Computed values

Within transition-state theory with Eckart tunneling on ωB97M-V//ωB97X-D3(BJ), the gas-phase reaction MoOF4 + HOSiH2OSiH2OH → Mo(OSiH2OSiH2OH)(OH)F4 (path: proton relay through the neighboring OH; second reactant: a molecular model of a pair of neighbouring silanols; surface modeled: silica) (remark: not checked against measurements; the direct proton transfer may be lower) is found to have a log₁₀[k$_{∞}$(100 °C)/(cm³ molec⁻¹ s⁻¹)] of -24.3, a log₁₀[k$_{∞}$(200 °C)/(cm³ molec⁻¹ s⁻¹)] of -22.7, a log₁₀[k$_{∞}$(300 °C)/(cm³ molec⁻¹ s⁻¹)] of -21.6 and a log₁₀[k$_{∞}$(400 °C)/(cm³ molec⁻¹ s⁻¹)] of -20.8.
the gas-phase reaction SiCl3(CH2CH2CH3) + Si(NH2)4 → Si(NH2)3(NHSiCl2(CH2CH2CH3)) + HCl (second reactant: a molecular model of an amino group; surface modeled: silicon nitride) was studied in transition-state theory with Eckart tunneling on PW6B95-D3(BJ)//ωB97X-D3(BJ) (remark: not checked against measurements), where its log₁₀[k$_{∞}$(100 °C)/(cm³ molec⁻¹ s⁻¹)] equals -19.5, its log₁₀[k$_{∞}$(200 °C)/(cm³ molec⁻¹ s⁻¹)] equals -18.7, its log₁₀[k$_{∞}$(300 °C)/(cm³ molec⁻¹ s⁻¹)] equals -18.2 and its log₁₀[k$_{∞}$(400 °C)/(cm³ molec⁻¹ s⁻¹)] equals -17.9.
Within transition-state theory with Eckart tunneling on CCSD(T)//ωB97X-D3(BJ), the gas-phase abstraction WOCl4 + CH3 → WOCl3 + CH3Cl (remark: not checked against measurements; strong spin-orbit coupling is left out; its basis overbinds saddles with such heavy atoms, so the barrier is probably too low) is found to have a log₁₀[k$_{∞}$(100 °C)/(cm³ molec⁻¹ s⁻¹)] of -15.0, a log₁₀[k$_{∞}$(200 °C)/(cm³ molec⁻¹ s⁻¹)] of -14.4, a log₁₀[k$_{∞}$(300 °C)/(cm³ molec⁻¹ s⁻¹)] of -14.0 and a log₁₀[k$_{∞}$(400 °C)/(cm³ molec⁻¹ s⁻¹)] of -13.6.
vapor-phase H$_{2}$ addition to MoOF$_{4}$ producing MoH(OH)F$_{4}$ was studied in transition-state theory with Eckart tunneling on r²SCAN-D4//ωB97X-D3(BJ) (remark: not checked against measurements; may be far slower at low pressure), where its log₁₀[k$_{∞}$(100 °C)/(cm³ molec⁻¹ s⁻¹)] equals -40.5, its log₁₀[k$_{∞}$(200 °C)/(cm³ molec⁻¹ s⁻¹)] equals -34.5, its log₁₀[k$_{∞}$(300 °C)/(cm³ molec⁻¹ s⁻¹)] equals -30.6 and its log₁₀[k$_{∞}$(400 °C)/(cm³ molec⁻¹ s⁻¹)] equals -27.7.
the gas-phase abstraction reaction of H atoms with SiH$_{3}$Cl to give SiH$_{3}$ and HCl was studied in transition-state theory with Eckart tunneling on PW6B95-D3(BJ)//ωB97X-D3(BJ) (remark: a lower saddle may exist), where its log₁₀[k$_{∞}$(100 °C)/(cm³ molec⁻¹ s⁻¹)] equals -20.3, its log₁₀[k$_{∞}$(200 °C)/(cm³ molec⁻¹ s⁻¹)] equals -18.2, its log₁₀[k$_{∞}$(300 °C)/(cm³ molec⁻¹ s⁻¹)] equals -16.8 and its log₁₀[k$_{∞}$(400 °C)/(cm³ molec⁻¹ s⁻¹)] equals -15.7.
Within transition-state theory with Eckart tunneling on CCSD(T)//ωB97X-D3(BJ), the gas-phase reaction NH3 + SiH(NH2)3 → H2 + Si(NH2)4 (second reactant: a molecular model of a hydride on nitride; surface modeled: silicon nitride) (remark: not checked against measurements) is found to have a log₁₀[k$_{∞}$(100 °C)/(cm³ molec⁻¹ s⁻¹)] of -34.4, a log₁₀[k$_{∞}$(200 °C)/(cm³ molec⁻¹ s⁻¹)] of -30.2, a log₁₀[k$_{∞}$(300 °C)/(cm³ molec⁻¹ s⁻¹)] of -27.4 and a log₁₀[k$_{∞}$(400 °C)/(cm³ molec⁻¹ s⁻¹)] of -25.4.
Within transition-state theory with Eckart tunneling on ωB97M-V//ωB97X-D3(BJ), the gas-phase ligand exchange Ir(CH2CHCHCH2)Cp + AlH3 → IrH(CH2CHCHCH2) + AlH2Cp (remark: not checked against measurements; in ωB97M-V at 300 °C it's limited by the products' separation, so only an upper bound; one step's saddle wasn't found in DFT) is found to have a log₁₀[k$_{∞}$(100 °C)/(cm³ molec⁻¹ s⁻¹)] of -29.9, a log₁₀[k$_{∞}$(200 °C)/(cm³ molec⁻¹ s⁻¹)] of -25.0, a log₁₀[k$_{∞}$(300 °C)/(cm³ molec⁻¹ s⁻¹)] of -21.7 and a log₁₀[k$_{∞}$(400 °C)/(cm³ molec⁻¹ s⁻¹)] of -19.5.
the gas-phase reaction SiCl(CH3)3 + cyclo[OSiH2OSiH2OSiH2OSiH2] → Si(CH3)3(OSiH2OSiH2OSiH2OSiH2Cl) (second reactant: a molecular model of a siloxane ring of four Si; surface modeled: silica) was studied in transition-state theory with Eckart tunneling on PW6B95-D3(BJ)//ωB97X-D3(BJ) (remark: not checked against measurements), where its log₁₀[k$_{∞}$(100 °C)/(cm³ molec⁻¹ s⁻¹)] equals -34.4, its log₁₀[k$_{∞}$(200 °C)/(cm³ molec⁻¹ s⁻¹)] equals -30.5, its log₁₀[k$_{∞}$(300 °C)/(cm³ molec⁻¹ s⁻¹)] equals -28.0 and its log₁₀[k$_{∞}$(400 °C)/(cm³ molec⁻¹ s⁻¹)] equals -26.1.
Within transition-state theory with Eckart tunneling on ωB97M-V//ωB97X-D3(BJ), the gas-phase abstraction Pt(MeCp)(CH3)3 + CH3 → Pt(MeCp)(CH2)(CH3)2 + CH4 (remark: not checked against measurements) is found to have a log₁₀[k$_{∞}$(100 °C)/(cm³ molec⁻¹ s⁻¹)] of -19.4, a log₁₀[k$_{∞}$(200 °C)/(cm³ molec⁻¹ s⁻¹)] of -18.4, a log₁₀[k$_{∞}$(300 °C)/(cm³ molec⁻¹ s⁻¹)] of -17.6 and a log₁₀[k$_{∞}$(400 °C)/(cm³ molec⁻¹ s⁻¹)] of -17.0.
the gas-phase reaction HCl + Si(NH2)4 → NH3 + SiCl(NH2)3 (second reactant: a molecular model of an amino group; surface modeled: silicon nitride) was studied in transition-state theory with Eckart tunneling on PW6B95-D3(BJ)//ωB97X-D3(BJ) (remark: not checked against measurements; overstated, as the saddle lies below the reactants), where its log₁₀[k$_{∞}$(100 °C)/(cm³ molec⁻¹ s⁻¹)] equals -10.9, its log₁₀[k$_{∞}$(200 °C)/(cm³ molec⁻¹ s⁻¹)] equals -11.4, its log₁₀[k$_{∞}$(300 °C)/(cm³ molec⁻¹ s⁻¹)] equals -11.7 and its log₁₀[k$_{∞}$(400 °C)/(cm³ molec⁻¹ s⁻¹)] equals -11.9.
gas-phase ligand exchange between Ta(CH$_{3}$)$_{3}$Cl$_{2}$ and SiH$_{2}$Cl$_{2}$ to form Ta(CH$_{3}$)$_{2}$Cl$_{3}$ and SiH$_{2}$ClCH$_{3}$ was studied in transition-state theory with Eckart tunneling on ωB97M-V//ωB97X-D3(BJ) (remark: not checked against measurements), where its log₁₀[k$_{∞}$(100 °C)/(cm³ molec⁻¹ s⁻¹)] equals -35.1, its log₁₀[k$_{∞}$(200 °C)/(cm³ molec⁻¹ s⁻¹)] equals -30.9, its log₁₀[k$_{∞}$(300 °C)/(cm³ molec⁻¹ s⁻¹)] equals -28.2 and its log₁₀[k$_{∞}$(400 °C)/(cm³ molec⁻¹ s⁻¹)] equals -26.2.
Within transition-state theory with Eckart tunneling on r²SCAN-D4//ωB97X-D3(BJ), the reaction Co(CH$_{2}$CHCH$_{2}$)(CO)$_{3}$(g) + SiH$_{2}$Cl$_{2}$(g) → Co(SiHCl$_{2}$)(CO)$_{3}$(g) + CH$_{3}$CHCH$_{2}$(g) (remark: not checked against measurements; part of the path wasn't followed, so the barrier may be higher) is found to have a log₁₀[k$_{∞}$(100 °C)/(cm³ molec⁻¹ s⁻¹)] of -25.7, a log₁₀[k$_{∞}$(200 °C)/(cm³ molec⁻¹ s⁻¹)] of -23.4, a log₁₀[k$_{∞}$(300 °C)/(cm³ molec⁻¹ s⁻¹)] of -21.9 and a log₁₀[k$_{∞}$(400 °C)/(cm³ molec⁻¹ s⁻¹)] of -20.9.
Within transition-state theory with Eckart tunneling on PBE0-D3(BJ)//ωB97X-D3(BJ), the gas-phase ligand exchange Rh(cod)Cp + Al(CH3)3 → Rh(CH3)(cod) + Al(CH3)2Cp (cod: 1,5-cyclooctadiene) (remark: not checked against measurements) is found to have a log₁₀[k$_{∞}$(100 °C)/(cm³ molec⁻¹ s⁻¹)] of -29.0, a log₁₀[k$_{∞}$(200 °C)/(cm³ molec⁻¹ s⁻¹)] of -24.6, a log₁₀[k$_{∞}$(300 °C)/(cm³ molec⁻¹ s⁻¹)] of -22.3 and a log₁₀[k$_{∞}$(400 °C)/(cm³ molec⁻¹ s⁻¹)] of -21.2.
Within transition-state theory with Eckart tunneling on r²SCAN-D4//ωB97X-D3(BJ), the gas-phase ligand exchange Ru(C2H5)Cp(CO)2 + AlH3 → RuHCp(CO)2 + AlH2(C2H5) (remark: not checked against measurements) is found to have a log₁₀[k$_{∞}$(100 °C)/(cm³ molec⁻¹ s⁻¹)] of -26.9, a log₁₀[k$_{∞}$(200 °C)/(cm³ molec⁻¹ s⁻¹)] of -24.2, a log₁₀[k$_{∞}$(300 °C)/(cm³ molec⁻¹ s⁻¹)] of -22.3 and a log₁₀[k$_{∞}$(400 °C)/(cm³ molec⁻¹ s⁻¹)] of -21.0.
the gas-phase formation of WO$_{2}$ClI and HCl from WO$_{2}$Cl$_{2}$ and HI by protonolysis was studied in transition-state theory with Eckart tunneling on CCSD(T)//ωB97X-D3(BJ) (remark: the same calculation in ωB97M-V missed its lab check on rates; its basis overbinds saddles with such heavy atoms, so the barrier is probably too low), where its log₁₀[k$_{∞}$(100 °C)/(cm³ molec⁻¹ s⁻¹)] equals -21.4, its log₁₀[k$_{∞}$(200 °C)/(cm³ molec⁻¹ s⁻¹)] equals -19.7, its log₁₀[k$_{∞}$(300 °C)/(cm³ molec⁻¹ s⁻¹)] equals -18.6 and its log₁₀[k$_{∞}$(400 °C)/(cm³ molec⁻¹ s⁻¹)] equals -17.7.
Within transition-state theory with Eckart tunneling on CCSD(T)//ωB97X-D3(BJ), vapor-phase SiH$_{4}$ addition to MoOF$_{4}$ producing Mo(SiH$_{3}$)(OH)F$_{4}$ (remark: not checked against measurements; may be far slower at low pressure; its basis overbinds saddles with such heavy atoms, so the barrier is probably too low) is found to have a log₁₀[k$_{∞}$(100 °C)/(cm³ molec⁻¹ s⁻¹)] of -44.6, a log₁₀[k$_{∞}$(200 °C)/(cm³ molec⁻¹ s⁻¹)] of -38.0, a log₁₀[k$_{∞}$(300 °C)/(cm³ molec⁻¹ s⁻¹)] of -33.6 and a log₁₀[k$_{∞}$(400 °C)/(cm³ molec⁻¹ s⁻¹)] of -30.4.